Simulation summary

r2SCAN on r2SCAN+rVV10 geometries run on β-Si3N4(0001) with 6.0 NH2 and 6.0 NH per nm², N atom (in C2H9N2Si; bonded to 2 H and Si) of the adsorbed product of the step N-SiH(NMe2)2* + NH3 → N-SiH(NH2)(NMe2)* + HNMe2 (earlier: SiH(NMe2)3 binds at N-H and loses NMe2 as HNMe2), coverage 0.67 per nm² (remark: the product may have lower forms) finished: ground-state QTAIM charge of N = -1.63 e, QTAIM charge of N in the presence of the core hole, including the hole's charge = -1.41 e, change in adsorbate Bader electron population from the ground state to the core-hole state (overestimates electron transfer) = 0.11
r2SCAN on r2SCAN+rVV10 geometries run on bare Ir(111) surface, N atom (bonded to 2 N, and to Ir of the surface) of intact adsorbed benzotriazole, 0.98 nm⁻² coverage finished: ground-state QTAIM charge of N = -0.17 e, QTAIM charge of N in the presence of the core hole, including the hole's charge = -0.43 e, change in adsorbate Bader electron population from the ground state to the core-hole state (overestimates electron transfer) = 0.92
r2SCAN meta-GGA run on 2H-aluminium nitride, N vacancy neighboring Si on the Al site, charge 0, atom: N with 1 Si at 1.85 Å and 3 Al at 1.91 to 1.93 Å, 1.8 Å from the defect (remark: the vacancy's electrons may be shared out unevenly) finished: N Bader charge q (ground state) = -2.38 e, defect-induced change in the Bader charge on nitrogen = 0.02 e
r2SCAN on r2SCAN+rVV10 geometries run on a-SiO2 functionalized with OH at 4.1 groups/nm², N atom (bonded to 2 C and Hf; one of 3 alike) of intact adsorbed Hf(NEtMe)4, 0.69 nm⁻² coverage (remark: one small patch, and a learned potential made the glass; the surface is metastable, as it has a lower form; at best metastable, as a reacted form is lower) finished: ground-state QTAIM charge of N = -1.27 e, QTAIM charge of N in the presence of the core hole, including the hole's charge = -1.20 e, change in adsorbate Bader electron population from the ground state to the core-hole state (overestimates electron transfer) = 0.08, highest minus lowest initial-state N 1s core-level shift (CLS) among like atoms = 0.43 eV
r2SCAN on r2SCAN+rVV10 geometries run on 0.25 ML O(hcp)/Ru(0001)-(2×2), N atom (in C6H18N3Sn; bonded to 2 C and Sn, and to Ru of the surface) of reacted Sn(NMe2)4 (split into C6H18N3Sn (on Ru) and C2H6N (on Ru)), 0.99 nm⁻² coverage (remark: other products may be lower) finished: ground-state QTAIM charge of N = -1.16 e, QTAIM charge of N in the presence of the core hole, including the hole's charge = -1.16 e, change in adsorbate Bader electron population from the ground state to the core-hole state (overestimates electron transfer) = 0.70
r2SCAN meta-GGA run on 4H-carborundum (space group P63mc), C vacancy neighboring N on the C site, 4H polytype, charge -1, on the C site with 4 Si at 1.89 Å and the C site with 4 Si at 1.88 to 1.90 Å, atom: N with 3 Si at 1.79 Å, part of the defect finished: N Bader charge q (ground state) = -2.26 e
r2SCAN meta-GGA run on sinoite (disilicon dinitride oxide), interstitial H atom neighboring C on the N site, charge 0, atom: N with 3 Si at 1.73 to 1.74 Å, 2.7 Å from the defect finished: N Bader charge q (ground state) = -2.31 e, defect-induced change in the Bader charge on nitrogen = 0.00 e
r2SCAN on r2SCAN+rVV10 geometries run on p(2×1)-O/Mo(110) (0.5 ML, threefold hollow), N atom (in C2H6N; bonded to 2 C, and to 2 Mo of the surface) of reacted Ta(NMe2)5 (split into C8H24N4Ta (on Mo and O) and C2H6N (on Mo)), 0.89 nm⁻² coverage (remark: other products may be lower) finished: ground-state QTAIM charge of N = -1.18 e, QTAIM charge of N in the presence of the core hole, including the hole's charge = -1.18 e, change in adsorbate Bader electron population from the ground state to the core-hole state (overestimates electron transfer) = 0.62
r2SCAN on r2SCAN+rVV10 geometries run on bare, unpassivated (100) TiN, surface N atom (bonded to 5 Ti, and to Al of the adsorbate; 0.1 Å above the adsorbate-free surface's top heavy atom) beside intact adsorbed AlMe2Cl, 0.86 nm⁻² coverage finished: ground-state QTAIM charge of N = -2.02 e, QTAIM charge of N in the presence of the core hole, including the hole's charge = -1.64 e
r2SCAN meta-GGA run on C (space group Fd-3m), N on C's site at the coherent twin boundary on (111), charge +1 finished: net atomic charge of N from Bader analysis, site nearest the fault plane = -0.88 e, nearest-neighbor distance of N on the site nearest the fault plane = 1.558 angstrom, nitrogen Bader net charge away from the fault (bulk-like site) = -0.89 e, nearest-neighbor distance of N far from the fault = 1.558 angstrom
r2SCAN on r2SCAN+rVV10 geometries run on clean hexagonal La2O3(0001), N atom (in C6H18HfN3; bonded to 2 C and Hf, and to La of the surface) of the adsorbed product of the step Hf(NMe2)4 → Hf(NMe2)3* + NMe2*, 0.83 nm⁻² coverage (remark: the product may have lower forms) finished: ground-state QTAIM charge of N = -1.30 e
r2SCAN meta-GGA run on cubic boron nitride, C on the B site, q = +1 finished: average partial charge from Bader analysis of 4 nitrogen atoms 1.5 Å away from the defect center = -1.76 e, average partial charge from Bader analysis of 11 boron atoms 2.6 Å away from the defect center = 2.20 e